[PBEsol on r²SCAN geometries] ruthenium monosilicide (RuSi) (#221), vacancy-assisted Co migration, on Ru's site, paired with a vacancy of Ru (remark: not checked against measurements; an upper bound; activation energies built on it missed their lab check): migration barrier (in all three dimensions) = 3.82 eV, top of the highest hop in which the guest moves (above the lowest guest-vacancy pair) = 2.99 eV
[DFT-r2SCAN] amorphous In-Ga-Zn oxide (In:Ga:Zn = 1:4:1), In atom (bonded to 6 O; 2.82 Å from the defect) at interstitial H (charge -1; as a hydroxyl; nearest metals Ga at 2.4 Å, Ga at 2.7 Å, In at 2.8 Å, In at 3.0 Å and Ga at 3.1 Å) (remark: not checked against measurements; a learned potential made the glass; metals trap two of the electrons, and in HSE06 such forms are almost never as stable as charge +1; without the cell's charged background, about 0.2 eV higher per unit of positive charge; with the core hole its sign may differ): initial-state In 1s binding-energy shift (relative to its element's mean in the defect-free film) = -0.25 eV, initial-state In 1s binding-energy shift (relative to the same atom without the defect) = -0.21 eV
[optB88-vdW//rev-vdW-DF2] HCOOH* → HCO* + OH* on CO-precovered Ir(211) (9.1 CO/nm²), 1.09 nm² cell (remark: the same calculation in rev-vdW-DF2 missed its lab check on clean surfaces' barriers): activation barrier from the adsorbed reactant = 1.22 eV, reverse activation barrier from the separately adsorbed products = 0.67 eV, energy of the transition state relative to the gas-phase reactant = 0.54 eV, energy of the transition state less that on the clean surface, both relative to the gas = 1.19 eV
[DFT-r2SCAN] Ga2O3 with an amorphous structure, O atom (bonded to 3 Ga; 2.78 Å from the defect) at an O vacancy holding two H (charge +2; as one H on metal and a hydroxyl; the missing O was bonded to 3 Ga; nearest metals Ga at 1.7 Å, Ga at 2.1 Å, Ga at 2.9 Å, Ga at 3.3 Å and Ga at 3.4 Å) (remark: such values missed their lab check; a learned potential made the glass): quadrupole coupling C_Q of ¹⁷O = 6.24 MHz, field-gradient asymmetry η = 0.88
[DFT-HSE06] ordered Hf0.5Zr0.5O2 (#7), complex formed by substitutional La on the Zr site and substitutional W on the Hf site, polar orthorhombic phase, Hf and Zr in alternate (001) planes, charge -2, spin 3/2, about C1 symmetry, nucleus: La with 8 O at 2.21 to 2.83 Å, part of the defect, 3.65 Å from the atom with the most spin (remark: hardly checked against measurements for such a metal; the isotropic part lacks core polarization): isotropic ¹³⁹La hyperfine coupling a = -0.35 MHz, axial ¹³⁹La hyperfine coupling b (A∥ = a + 2b) = -0.24 MHz
[LC-ωPBE-D3(BJ)/SMD//B3LYP-D4] Si-Si scission of Si(OH)3-SiH2PH2 by HF2⁻, aqueous phase, P:Si cluster model, 3 further explicit waters, etchant at 1 mol/L, associative path (remark: this method missed its lab check; the change with temperature is unreliable): log10 of the Eyring rate per bond in s⁻¹ (80 °C, 1 mol/L of etchant) = -0.3
[rev-vdW-DF2] SiH3SiHSiH3 on Si-terminated tetragonal MoSi2(112) in the presence of preadsorbed fluorine (14.5 × 10¹⁴ atoms/cm²), 1.24 nm² cell (remark: the surface itself rearranges; the layer rearranges into a higher form than its reference, and a lower one may exist; the layer has a lower arrangement that the search missed; may include a further rebuilding of the surface): net Bader charge on the adsorbate = 0.36 e, work function change on adsorption = -0.72 eV, highest harmonic wavenumber of the adsorbate = 2205 cm-1
[PBEsol ΔSCF on r²SCAN geometries] a-Al2O3 between molybdenum (110) contacts, Al atom (bonded to 3 O at 1.79 to 1.91 Å and 2 Mo at 2.66 to 2.97 Å; 2.3 Å into the amorphous Al2O3 from the electrode's outer plane) in a stack (remark: atoms' shifts narrowly missed their lab check; one small model of the interface; the stack has a lower, rebuilt form; the oxide's binding energies are probably too high): core-level Al 2p binding energy (from the Fermi level, calibrated to one measured line) = 73.73 eV
[DFT-PBEsol] Zr substitution for Al at the (112)[1-10] symmetric tilt GB in CuAl2 (θ phase), one solute atom per 0.83 nm² (remark: not checked against measurements): segregation energy from a substitutional site in bulk CuAl2 (negative if bound) (most stable site) = -0.39 eV
[r²SCAN with HSE06 band edges] ordered Mg0.25Zn0.75Se (#215), Na interstitial, an ordered alloy (remark: a lower state may be missing): highest stable charge = 1 e, lowest stable charge = 0.00 e
[PBE0-D3(BJ) on r²SCAN+rVV10 geometries] amorphous-phase GeSe2, one Xe atom (remark: not checked against measurements; a learned potential made the glass; in some cells counted from a lower form of the glass): solution energy at the lowest site (from the free gas, negative if bound, median over 5 cells) = -0.28 eV
[rev-vdW-DF2 with HSE06 band edges] GaAlSb2 (P-4m2), Hf on Ga's site, an ordered alloy, with the pure elements as reservoirs (remark: not checked against measurements): formation energy with Fermi level in mid gap = 1.45 eV, most stable charge with Fermi level in mid gap = 1 e
[r²SCAN+rVV10//rev-vdW-DF2] SiCl3OCH3 adsorbed on silicon-terminated ZrSi2(021) (lattice axes c < a < b) (remark: the same calculation in rev-vdW-DF2 missed its lab check; an adsorbed state has a lower form, perhaps behind a barrier): adsorption energy (negative if bound) = -0.47 eV, formation energy (against CH4(g), H2O(g), SiH4(g), HCl(g) and H2(g)) = -2.75 eV
[B2GP-PLYP-D3(BJ)//ωB97X-D3(BJ)] gas-phase dissociative electron attachment e⁻ + YCl2(OSiMe3) → YCl(OSiMe3) + Cl⁻ (remark: not checked against measurements): thermochemical threshold energy at 0 K = 1.72 eV
[optB88-vdW//rev-vdW-DF2] reaction HfCl4(g) + 3/2 (CH3)3CNH2(g) → HfN(s) + CH3C(CH2)CH3(g) + 1/2 CH3C(CH3)NH(g) + 1/4 C2H4(g) + 4 HCl(g) (remark: this method missed its lab check, putting depositions too far uphill): electronic reaction energy = 4.36 eV, reaction free energy with each gas at 1 bar (200 °C) = 1.72 eV, reaction free energy with each gas at 1 bar (300 °C) = 1.27 eV, reaction free energy with each gas at 1 bar (400 °C) = 0.83 eV
[HSE06 ΔSCF on r²SCAN geometries] amorphous In-Zn-O with In:Zn = 2:1, In atom (with a share of the trapped electrons; neighbours O at 2.13, 2.13, 2.15 and 2.53 Å; nearest metal In at 2.84 Å; 2.26 Å from the defect) at an O vacancy holding one H (charge -1; as H on metal; the missing O was bonded to 4 In; nearest metals In at 2.0 Å, In at 2.2 Å, In at 2.3 Å, In at 2.6 Å and Zn at 3.5 Å) (remark: not checked against measurements; a learned potential made the glass; it may ionize in a larger cell; metals trap two of the electrons, and in HSE06 such forms are almost never as stable as charge +1; without the cell's charged background, about 0.2 eV higher per unit of positive charge): core-level In 3d binding-energy shift (relative to its element's mean in the defect-free film) = -0.34 eV
[DFT-r2SCAN] amorphous indium gallium zinc oxide with an atomic ratio of In:Ga:Zn = 2:3:1, Zn atom (bonded to 4 O; 2.49 Å from the defect) at an O vacancy (charge +2; the missing O was bonded to 2 Ga and 1 Zn; nearest metals Ga at 1.7 Å, Ga at 2.3 Å, Zn at 2.5 Å, Ga at 3.4 Å and Zn at 3.7 Å) (remark: not checked against measurements; a learned potential made the glass; includes a lasting rearrangement of the glass; without the cell's charged background, about 0.2 eV higher per unit of positive charge; with the core hole its sign may differ): initial-state Zn 1s binding-energy shift (relative to its element's mean in the defect-free film) = 0.34 eV, initial-state Zn 1s binding-energy shift (relative to the same atom without the defect) = 0.27 eV
[ωB97M-V//r²SCAN+rVV10] 2×2-reconstructed AlN(0001) surface with N adatoms and H coverage, reaction Ga(C2H5)3(g) + H* → Ga(C2H5)2* + C2H6(g) (exchange with a surface group; the molecule's C atom bonds to the surface group's H atom, and the rest of the molecule stays on the surface) at a surface N adatom, 1.00 nm² cell (remark: not checked against measurements; a higher saddle may lie on the way; a lower path may exist; the saddle covers only a later part of the step; the saddle covers only part of the step): reverse barrier (from the adsorbed products) = 0.91 eV
[HSE06-D3(BJ)//r²SCAN+rVV10] 4H-SiC(0001) slab whose top-layer Si atoms are each capped with a single H, etch step (*C)3Si• + SF6(g) → (*C)3SiF + SF5(g) (the dangling bond taking F from SF6), 0.98 nm² cell (remark: on the hexagonally stacked one of this polytype's two terraces): calculated gap of the thin slab with its surface states (before the step) = 2.21 eV, highest occupied level of the slab (before the step, relative to vacuum) = -5.63 eV, lowest unoccupied level of the slab (before the step, relative to vacuum) = -3.42 eV, calculated gap of the thin slab with its surface states (at the transition state) = 1.52 eV, calculated gap of the thin slab with its surface states (after the step, with any gaseous product gone) = 3.42 eV, highest occupied level of the slab (after the step, with any gaseous product gone, relative to vacuum) = -6.71 eV
[PBEsol on HSE06 geometries] monoclinic HfO2 (P21/c), Ba on Hf's site next to a vacancy of O, charge -1, spin 1/2, on the O site with 3 Hf at a mean 2.08 Å, about C1 symmetry, nucleus: Ba with 8 O at 2.38 to 3.37 Å, part of the defect, 3.54 Å from the atom with the most spin: quadrupole coupling eQVzz/h of ¹³⁷Ba = -119 MHz, net spin on the atom (in its Voronoi cell) = 0.162 electrons
[rev-vdW-DF2] SiCl2F(ads) → SiCl2(ads) + F(ads) on Ti5Si3(0001) with mixed Si/Ti termination (remark: the program warned about an electronic state; the barrier may be too low, as DFT didn't follow the whole path): F-Si distance in the transition state (breaking bond) = 2.47 Å, magnitude of the transition state's imaginary frequency (rigid slab) = 90 cm-1, net Bader charge on the adsorbate in the transition state = -1.19 e, zero-point correction to the forward barrier = -0.03 eV
[PBE0-D3(BJ)/SMD//B3LYP-D4] the aqueous cleavage of the Ge-Ge bond of Ge(GeH3)(OH)2-GeH3 (a cluster model of germanium) by water, 2 further explicit waters, in pure water, an alternative to the lowest path found, direct path with no adduct (remark: this method missed its lab check; ωB97M-V's barriers for Ge and SiGe are far above those from measured etch rates): Gibbs energy barrier at 25 °C (largest rise from the reactants or any minimum reached first) = 144.0 kJ/mol
[r²SCAN+rVV10] 2×1 reconstruction of the clean Ge(001) surface, reaction Si2H6(g) → Si2H5* + H* (dissociative adsorption) at neighbouring atoms of two dimers in one row (bare Ge and bare Ge), 2.56 nm² cell: zero-point correction to the activation barrier (from the adsorbed state) = -0.07 eV, zero-point correction to the transition-state energy (relative to the separated reactants) = -0.05 eV, zero-point correction to the adsorption energy before reaction = 0.02 eV, zero-point correction to the reaction energy (from the separated reactants to the product) = 0.01 eV
[r²SCAN+rVV10] a shorted capacitor of polar (Pca21) Hf0.5Zr0.5O2 (001) between Mo(110) electrodes, 8 cation planes thick, ordered alloy, bcc Mo strained to fit the film, abrupt single-domain model, polarization counted from cubic fluorite, polarized from bottom to top, with one added O atom in the bottom electrode, one per 79 Å², neutral cell, planes counted from the interface that the polarization points away from (remark: not checked against measurements): out-of-plane polar cation-anion offset in cation plane 2 = 0.31 Å, out-of-plane polar cation-anion offset in cation plane 3 = 0.29 Å, out-of-plane polar cation-anion offset in cation plane 4 = 0.29 Å, out-of-plane polar cation-anion offset in cation plane 5 = 0.30 Å, out-of-plane polar cation-anion offset in cation plane 6 = 0.30 Å, out-of-plane polar cation-anion offset in cation plane 7 = 0.29 Å
[PBEsol + non-self-consistent spin-orbit coupling on rescaled r²SCAN geometries] Pt2Si (I4/mmm), free-standing 1.22 nm thick (112) film, 6 atomic layers: density of states at the Fermi level = 0.308 states/(eV atom)
[harmonic transition-state theory on optB88-vdW//rev-vdW-DF2] (CH3)2NNH2* → N(CH3)2* + NH2* on NH-precovered Ru(0001) (9.8 NH/nm²), 1.02 nm² cell (remark: the same calculation in rev-vdW-DF2 missed its lab check on clean surfaces' barriers; the layer rearranges into a higher form than its reference, and a lower one may exist; any barrier to entering the layer is left out; may be too fast, as any rise to the separated fragments isn't counted): log10 of the reaction probability per collision from the gas (300 °C, if the layer doesn't block it) = -5.0
[r²SCAN on r²SCAN+rVV10 geometries] Ta(110) (clean surface), surface Ta atom (bonded to 10 Ta, and to C of the adsorbate; 0.1 Å above the adsorbate-free surface's top heavy atom; one of 3 alike) beside reacted InMe3 (split into CH3In (on Ta) and 2 × CH3 (on Ta)), coverage 0.81 per nm² (remark: other products may be lower): Bader charge of Ta (ground state) = 0.19 e, Bader charge of Ta (with the core hole, counting its charge) = -0.53 e, range of the initial-state Ta 4f7/2 shifts over the like atoms (highest less lowest) = 0.12 eV
[DFT-r2SCAN] In (I4/mmm), body-centred tetragonal structure, in shear on (011) along [1-11], other stresses relaxed (remark: in r2SCAN the structure is unstable, or nearly so, even before it's strained): distance between the In-In neighbours that the load stretches most (at 0% shear strain) = 3.401 Å, distance between the In-In neighbours that the load stretches most (at 1.4% shear strain) = 3.426 Å, distance between the In-In neighbours that the load stretches most (at 3.5% shear strain) = 3.470 Å, distance between the In-In neighbours that the load stretches most (at 5.2% shear strain) = 3.509 Å, distance between the In-In neighbours that the load stretches most (at 6.1% shear strain) = 3.530 Å, distance between the In-In neighbours that the load stretches most (at 7% shear strain) = 3.550 Å
[r²SCAN ΔSCF on r²SCAN+rVV10 geometries] clean m-ZrO2(-111), Si atom (bonded to 4 H, and to O of the surface) of intact adsorbed SiH4, coverage 0.75 per nm² (remark: not checked against measurements; at best metastable, as a reacted form is lower): core-level Si 2p3/2 binding-energy shift (relative to Si bonded to 4 H in gaseous SiH4) = -1.54 eV, initial-state part of the Si 2p3/2 shift (relative to Si bonded to 4 H in gaseous SiH4) = 0.41 eV, final-state (screening) part of the Si 2p3/2 shift (relative to Si bonded to 4 H in gaseous SiH4) = -1.95 eV
[HISS] tetragonal germania, substitutional Y on the Ge site, net spin 2 μB at charge +1 and 1 μB at charge 0 (remark: such values missed their lab check): effective phonon energy (charge +1, along the +1/0 configuration coordinate) = 35 meV, relaxation energy (charge 0, from the geometry of charge +1) = 1.59 eV, Huang Rhys factor (charge 0, from the geometry of charge +1) = 36, effective phonon energy (charge 0, along the +1/0 configuration coordinate) = 39 meV, emission width at 0 K (electron capture at charge +1) = 0.64 eV
[r²SCAN-D4//ωB97X-D3(BJ)] MoOF4 + TiCl4 → MoOClF3 + TiCl3F (gas-phase ligand exchange) (remark: not checked against measurements): reaction enthalpy at 298 K = -5.1 kJ/mol
[r²SCAN-D4/SMD//B3LYP-D4] the aqueous cleavage of the Si-N bond of Si(NH2)3-NH2 (a cluster model of silicon nitride) by acid hydrolysis with H3O⁺, 1 further explicit water, etchant at 1 mol/L, associative path (remark: this method missed its lab check; the change with temperature is unreliable; with so few waters the barrier may be far off; ωB97M-V's Si-N barriers are far below those from measured etch rates): log10 of the Eyring rate per bond in s⁻¹ (80 °C, 1 mol/L of etchant) = 7.8, log10 of the Eyring rate per bond in s⁻¹ (160 °C, 1 mol/L of etchant) = 9.1